Calculated properties

| formula | case | theory | remark | ⁶⁷Zn quadrupole coupling constant (C_Q) [MHz] |
|---|---|---|---|---|
| InGaZnO₄ (amorphous) | Zn atom (bonded to 4 O at 1.94 to 2.06 Å), quenched sample no. 4, free of defects | HSE06 on r2SCAN geometries | such values missed their lab check; a learned potential made the glass | 19.3 |